At the DFT (PBE) level, orthorhombic Mo4NiPtAg2 (Pmm2) (2:2 superlattice) shows a ΔEf of 0.23 eV atom⁻¹. According to vdW-DF-cx, monoclinic HfCl4 (hafnium tetrachloride) (P2/c) has an electron effective mass of 2.42 m_e.